First-principles data

Q: What does EAM (force field) give for FePtCu (Imm2)?
A: The bulk modulus B is 174 GPa.

Task: estimate the PBEsol result for the (100) facet of AgCd<sub>2</sub>AlO<sub>4</sub> (silver cadmium aluminum oxide) (I-42m) (5.1 Å thick layer).
Answer: surface energy σ 1.24 J m⁻²

Task: estimate the r2SCAN result for Co<sub>2</sub>CuAl<sub>2</sub> intermetallic (I4/mmm).
Answer: density of states within about 0.4 eV of the Fermi energy 0.589 states/eV per atom, spin polarization near E<sub>F</sub> -52.34 % and maximum site-projected spin moment 1.544 μ_B

Task: estimate the LDA result for the (001) facet of CaBi<sub>2</sub>O<sub>4</sub> (calcium bismuth oxide) (C2/m) (12.2 Å thick layer) (remark: doubtful: it includes the strain energy of another functional's geometry).
Answer: surface energy σ 0.36 J m⁻²

Task: estimate the r2SCAN result for As1 Ir1 Te1 (P2<sub>1</sub>/c).
Answer: electron effective mass 0.46 mₑ

Q: What does HSE06 give for B1 cadmium(II) telluride?
A: The calculated band-gap energy is 0.00 eV.
Measurements on CdTe (F-43m) find a band gap of 1.45 eV (bulk).

Q: What does HSE06 give for the (010) facet of Hf<sub>2</sub>RuPdBi<sub>2</sub> intermetallic (I-42d) (9.0 Å thick layer)?
A: The calculated lowest direct bandgap is 0.155 eV.

Task: estimate the HSE06 result for the (10-10) facet of LaMn<sub>3</sub>Ge<sub>2</sub> (lanthanum manganese germanide) (P6<sub>3</sub>/mmc) (10.5 Å thick layer).
Answer: density of states within about 0.2 eV of the Fermi energy 0.374 states/eV per atom, spin polarization near E<sub>F</sub> -4.51 % and maximum site-projected spin moment 4.293 μ_B

Task: estimate the MS-PBEl result for a sheet of Na2ZrCl6 (R-3) (2 layers).
Answer: hole conductivity effective mass (directional harmonic mean) 5.332 mₑ

Q: What does r²SCAN+rVV10 give for Sn2Si3 (I-4m2)?
A: The calculated energy gap between occupied and unoccupied states is 0.172 eV.

Task: estimate the r2SCAN result for the (100) surface of BaAg2SiS2Te2 (C2) (7.1 Å film).
Answer: calculated lowest direct bandgap 2.198 eV

Q: What does SCAN give for a neutral vacancy on the boron sublattice in B1 Ca1 Ge2 Ru2 (P4/mmm) (simulation box of 24 atoms)?
A: The density of states within about 0.4 eV of the Fermi energy is 0.304 states/eV per atom.

Q: What does PBEsol give for Pd<sub>3</sub>Te<sub>2</sub> (palladium telluride) (Cmcm)?
A: The density of states within about 0.2 eV of the Fermi energy is 0.578 states/eV per atom.

Q: What does r²SCAN+rVV10 give for the (11-20) surface of NiCu4Al2 (R3m) (4.0 Å film)?
A: The E<sub>vac</sub> − E<sub>F</sub> is 4.58 eV.

Q: What does HSE06 give for Mo3IrPt2 (P2/m)?
A: The calculated band-gap energy is 0.00 eV.

Q: What does r2SCAN give for the (100) nickel bismuthide surface (Cmcm) (7.4 Å thick layer)?
A: The surface energy σ is 0.84 J m⁻².